Computed values

AgHfVO$_5$ (space group C2/c) was studied in r2SCAN with spin–orbit coupling, where its valence-band spin splitting Δ$_v$ equals 0.00 meV, its valence-band spin-splitting coefficient α equals 0.00 eV Å, its SOC-induced conduction-band spin splitting equals 0.00 meV and its conduction-band spin-splitting coefficient α equals 0.00 eV Å. Within r2SCAN with spin–orbit coupling, C18H14O4 (space group P-1) is found to have a valence-band spin splitting Δ$_v$ of 0.00 meV, a valence-band spin-splitting coefficient α of 0.00 eV Å, a SOC-induced conduction-band spin splitting of 0.00 meV and a conduction-band spin-splitting coefficient α of 0.00 eV Å. Within r2SCAN with spin–orbit coupling, Cs2K3NpO6 (space group C2/m) is found to have a valence-band spin splitting Δ$_v$ of 0.00 meV, a valence-band spin-splitting coefficient α of 0.00 eV Å, a SOC-induced conduction-band spin splitting of 0.00 meV and a conduction-band spin-splitting coefficient α of 0.00 eV Å. Within r2SCAN with spin–orbit coupling, C$_6$H$_{20}$Br$_2$N$_2$O$_2$ (space group P$\bar{1}$) is found to have a valence-band spin splitting Δ$_v$ of 0.00 meV, a valence-band spin-splitting coefficient α of 0.00 eV Å, a SOC-induced conduction-band spin splitting of 0.00 meV and a conduction-band spin-splitting coefficient α of 0.00 eV Å. C$_{15}$H$_{15}$F$_3$O (space group P2$_1$) was studied in r2SCAN with spin–orbit coupling, where its valence-band spin splitting Δ$_v$ equals 0.00 meV and its SOC-induced conduction-band spin splitting equals 0.00 meV. Within r2SCAN with spin–orbit coupling, K$_2$Na$_3$TlBr$_6$ (space group C2/m) is found to have a valence-band spin splitting Δ$_v$ of 0.00 meV, a valence-band spin-splitting coefficient α of 0.00 eV Å, a SOC-induced conduction-band spin splitting of 0.00 meV and a conduction-band spin-splitting coefficient α of 0.00 eV Å. Within r2SCAN with spin–orbit coupling, C$_{26}$H$_{39}$Cl$_2$N$_2$O$_4$Sc (space group C2) is found to have a valence-band spin splitting Δ$_v$ of 0.00 meV and a SOC-induced conduction-band spin splitting of 1 meV. Rb$_2$BiScTe$_4$ (space group P2/m) was studied in r2SCAN with spin–orbit coupling, where its valence-band spin splitting Δ$_v$ equals 0.00 meV, its valence-band spin-splitting coefficient α equals 0.00 eV Å, its SOC-induced conduction-band spin splitting equals 0.00 meV and its conduction-band spin-splitting coefficient α equals 0.00 eV Å.